Calculated properties

LuVBi2 in I4mm by r²SCAN+rVV10 => site magnetic moment (max.) 2.08 Bohr magnetons, magnetic polarization J 0.00 T, absolute spin polarisation at the Fermi level 6 %
AgZn2F6 in P21/c by DFT-r2SCAN => site magnetic moment (max.) 0.58 Bohr magnetons, magnetic polarization J 0.00 T, energy by which FM order is favored over the best competing order -7.5 meV per magnetic atom
Sn2IrO6 in R-3m by r²SCAN+rVV10 => site magnetic moment (max.) 0.23 Bohr magnetons, magnetic polarization J 0.06 T, absolute spin polarisation at the Fermi level 25 %, energy by which FM order is favored over the best competing order 6 meV per magnetic atom
Fe9Sn in R-3m by DFT-r2SCAN => site magnetic moment (max.) 3.17 Bohr magnetons, magnetic polarization J 2.14 T, absolute spin polarisation at the Fermi level 29 %, energy by which FM order is favored over the best competing order 56 meV per magnetic atom
Zn2InO4 in P-1 by DFT-r2SCAN => site magnetic moment (max.) 0.55 Bohr magnetons, magnetic polarization J 0.00 T, energy by which FM order is favored over the best competing order -25 meV per magnetic atom
Ba4CoS5 in Pmc21 by DFT-r2SCAN => site magnetic moment (max.) 2.36 Bohr magnetons, magnetic polarization J 0.00 T, energy by which FM order is favored over the best competing order -24 meV per magnetic atom
Bi2Fe2O5 in Cc by r²SCAN+U+rVV10 => site magnetic moment (max.) 3.40 Bohr magnetons, magnetic polarization J 0.00 T, energy by which FM order is favored over the best competing order -43 meV per magnetic atom
LaFe4Al8 in P1 by DFT-r2SCAN => site magnetic moment (max.) 2.81 Bohr magnetons, magnetic polarization J 0.00 T, absolute spin polarisation at the Fermi level 0.00 %, energy by which FM order is favored over the best competing order -4 meV per magnetic atom